| compound | system | functional | remark | restoring force on the fluorine atom at t = 48.78 fs [eV/Å] | restoring force on the fluorine atom at t = 57.78 fs [eV/Å] |
|---|---|---|---|---|---|
| amorphous HfO2 with 6.7 OH per nm², then modified (added HF: 0.8 per nm²) | recoil ejection of F from the surface, kick along the outward normal to the F atom, which has 1 F-Hf bond to the surface and lies 0.48 Å below the highest atom, 1.19 nm² cell at 0 K, one trajectory after a recoil of 8.904 eV | r²SCAN molecular dynamics | the fragment may still share charge with the slab where its flight was stopped; a learned potential made the glass | 0.71 | 0.43 |